Calculated properties

Task: estimate the r2SCAN+rVV10 result for Nb$_{3}$O$_{5}$Cl$_{5}$ [No. 1] (spin-unpolarized).
Answer: ΔH$_{f}$ -2.25 eV per atom

Task: estimate the r2SCAN+rVV10 result for NiCrVO5 [C2/c].
Answer: ΔH$_{f}$ -2.18 eV per atom

Task: estimate the r²SCAN result for Lu$_{2}$TiO$_{5}$ [No. 11].
Answer: crystallographic density D$_{x}$ 7.78 g cm⁻³, decomposition energy ΔE$_{d}$ (compound minus competing phases) 0 meV atom⁻¹ and cohesive energy per atom 7.14 eV per atom

Q: What does r²SCAN give for iron dioxide (FeO$_{2}$) [No. 136]?
A: The site magnetic moment (max.) is 2.93 Bohr magnetons, the spontaneous magnetization is 0.00 T and the energy gain of the FM state over the most stable alternative spin configuration is -198.4 meV per magnetic atom.

Task: estimate the r²SCAN result for pyrochlore Lu$_{2}$Ru$_{2}$O$_{7}$.
Answer: ΔH$_{f}$ -2.42 eV per atom

Task: estimate the r²SCAN result for NbVW$_{2}$ [No. 225].
Answer: ΔH$_{f}$ -0.01 eV per atom

Task: estimate the r2SCAN+rVV10 result for In$_{2}$SnTe$_{4}$ [No. 15].
Answer: ΔH$_{f}$ -0.34 eV per atom

Task: estimate the r²SCAN result for Mg$_{2}$SbN$_{3}$ [No. 39].
Answer: magnetization M 0.00 μ_B/atom